DFT results

CuTmSrS₃ (Cmcm, no. 63) by r2SCAN (remark: 4f moments left out) => total magnetic moment per atom 0.00 μ_B/atom
PaPd6Bi (P4/mmm) by LDA => total magnetic moment per atom 0.00 μ_B/atom
Ta11Ru6Hg2 (Cmmm) by r2SCAN => total magnetic moment per atom 0.00 μ_B/atom
Ba₂Na₂RbH₅Br₂ (I4/mmm, no. 139) by r2SCAN => total magnetic moment per atom 0.00 μ_B/atom
open-framework Si (Si24) (Cmcm, no. 63) by r2SCAN => total magnetic moment per atom 0.00 μ_B/atom
Al₅Ag₂Ta (Pmma, no. 51) by r2SCAN => total magnetic moment per atom 0.00 μ_B/atom
Ga₆Pt₈Y₃ (P-6m2, no. 187) by r2SCAN => total magnetic moment per atom 0.00 μ_B/atom
MnAs (Fm-3m, no. 225) by r2SCAN => total magnetic moment per atom 1.99 μ_B/atom [experiment: MnAs (NiAs type, P63/mmc): saturation moment per atom = 1.7 μB (extrapolated to 0 K, magnetization)]